Crystal  Symmetry  Case  Functional  Bond length r(N–O) in the defect centre [angstrom]
HfZrO4  Pc, No. 7  N-on-O substitution, polar ortho. phase, Hf and Zr (001) planes stacked alternately, O site of coordination number 3, net charge +2, C1 defect symmetry  HSE06 at r²SCAN's lattice  1.377